According to r2SCAN-D4//ωB97X-D3(BJ), the unimolecular decomposition of SO3(g) to SO2(g) and O(g) (remark: not checked against measurements) has a BDE(0 K) of 3.73 eV. According to PBE0-D3(BJ)//ωB97X-D3(BJ), the gas-phase dissociation MgCl(OSiMe3) → MgCl + OSiMe3 (remark: not checked against measurements) has a BDE(0 K) of 4.66 eV. At the B2GP-PLYP-D3(BJ)//ωB97X-D3(BJ) level, the unimolecular decomposition of SiOI2(g) to SiOI(g) and I(g) (remark: not checked against measurements) shows a BDE(0 K) of 2.70 eV. At the ωB97M-V//ωB97X-D3(BJ) level, the unimolecular decomposition of SiFCl2I(g) to SiFCl2(g) and I(g) (remark: not checked against measurements) shows a BDE(0 K) of 3.18 eV. According to r2SCAN-D4//ωB97X-D3(BJ), the unimolecular decomposition of InHBr2(g) to InBr2(g) and H(g) (remark: not checked against measurements) has a BDE(0 K) of 2.65 eV. According to ωB97M-V//ωB97X-D3(BJ), the gas-phase dissociation SnHEt2 → SnHEt + C2H5 (remark: not checked against measurements) has a BDE(0 K) of 1.53 eV. According to PBE0-D3(BJ)//ωB97X-D3(BJ), the gas-phase dissociation PhNO2 → Ph + NO2 (parent molecule: nitrobenzene) (remark: not checked against measurements) has a BDE(0 K) of 3.03 eV. At the PBE0-D3(BJ)//ωB97X-D3(BJ) level, the gas-phase dissociation HfCl2(OiPr) → HfCl2 + OiPr (remark: not checked against measurements) shows a BDE(0 K) of 5.29 eV.